First-principles data

At the r²SCAN level, the (1 0 0) surface plane of Gd3Si2O8Br (Ima2) shows a surface energy of 0.9 J/m². According to r2SCAN+rVV10, the (1 0 0) surface plane of Hg2ZnSe3 (Imm2) has a surface energy of 0.4 J/m².